DFT-r2SCAN predicts that YMgH6 (P4/mmm) has a cell volume per atom of 7.6 A^3/atom.
DFT-r2SCAN gives BaSb2O4 (C2/c) a density of 5.95 g cm⁻³, an energy above the convex hull of competing phases of 51 meV atom⁻¹ and a cohesive energy of 4.57 eV/atom.
DFT-r2SCAN gives Na4Mg(C2)(CN2)2 (I4mm) a cell volume per atom of 12.1 A^3/atom.
DFT-r2SCAN gives Li2VO2 (P-3m1) a magnetic moment of 0.00 Bohr magnetons per atom.
DFT-r2SCAN gives B2CS (I-42d) a cell volume per atom of 8.8 A^3/atom.
DFT-r2SCAN predicts that RbCrTi4O10 (Cm) has a maximum atomic magnetic moment μ_max of 2.37 Bohr magnetons, a saturation magnetization of 0.17 T and an energy gain of the FM state over the most stable alternative spin configuration of 0.0 meV per magnetic atom.
DFT-PBE predicts that TlAg3Te2 (Pmmn) has a cell volume per atom of 27.1 A^3/atom.
r²SCAN+rVV10 gives K4Ra2PbAs4 (P63cm) a density of 4.61 g cm⁻³, an energy above the convex hull of competing phases of 1 meV atom⁻¹ and a cohesive energy of 2.79 eV/atom.
DFT-r2SCAN gives Cs2NiAs2 (Cmcm) a density of 4.87 g cm⁻³, an energy above the convex hull of competing phases of -34 meV atom⁻¹ and a cohesive energy of 2.90 eV/atom.
DFT-r2SCAN gives Rb2TcOF4 (Cmcm) a magnetic moment of 0.38 Bohr magnetons per atom.
Experiment gives FeCl3 (R-3) a density of 2.898 g/cm³ (298 K). r²SCAN+U predicts that ferric chloride (Fddd) has a density of 2.79 g cm⁻³ and an energy above the convex hull of competing phases of -77 meV atom⁻¹.
r²SCAN+rVV10 predicts that B3 silver chloride has a magnetic moment of 0.00 Bohr magnetons per atom.
DFT-r2SCAN gives La2CdZrO6 (P21/c) a density of 6.64 g cm⁻³, an energy above the convex hull of competing phases of 15 meV atom⁻¹ and a cohesive energy of 6.41 eV/atom.
DFT-r2SCAN gives Ra2FeMoO6 (R-3m) a cell volume per atom of 14.3 A^3/atom.
r²SCAN+D4 predicts that YBr3 (C2/m) has a magnetic moment of 0.00 Bohr magnetons per atom.
When TiO2 (Pnma) is measured, the density is 3.87 g/cm³ (TiO2-R (ramsdellite)). When TiO2 (phase not stated) is measured, the cohesive energy is 435 kcal/mol. DFT-r2SCAN predicts that ramsdellite titanium dioxide has a density of 3.90 g cm⁻³, an energy above the convex hull of competing phases of 57 meV atom⁻¹ and a cohesive energy of 6.72 eV/atom.
DFT-PBE gives Fe3Ti2Nb2O12 (C2/m) a maximum atomic magnetic moment μ_max of 3.22 Bohr magnetons, a saturation magnetization of 0.00 T and an energy gain of the FM state over the most stable alternative spin configuration of -25 meV per magnetic atom.
DFT-r2SCAN gives MgPd3HgIn (P4/nmm) a discrepancy between the Pd d states below EF and those of Cu of 0.08 eV.
r²SCAN+U fit to orders gives Li2Mn3O7 (C2/m) (transition: Néel) a Weiss temperature θ from a fit to spin-configuration energies of 26 K, a magnon bandwidth W from a fit to the energies of magnetic configurations of 49 meV and a spin-wave velocity (total-energy mapping) of 4.3 km/s.
r²SCAN+U predicts that Cs2K2Ti3F12 (C2/m) (remark: the magnetic order is undecided) has a magnetic moment of 0.21 Bohr magnetons per atom.
HSEsol predicts that K6S5 (P31m) has a formation energy from the elements of -1.04 eV/atom.
DFT-r2SCAN predicts that Mn4BeAl3 (P4/mmm) has a maximum atomic magnetic moment μ_max of 3.18 Bohr magnetons, a saturation magnetization of 0.00 T, a spin polarization ratio at the Fermi energy (absolute value) of 0.0 % and an energy gain of the FM state over the most stable alternative spin configuration of -25 meV per magnetic atom.
DFT-HSE06 predicts that RbSrYF6 (P-6) has a theoretical energy band gap of 9.23 eV.
DFT-r2SCAN predicts that Eu2(CO3)F2 (Fmm2) has a formation energy from the elements of -2.98 eV/atom.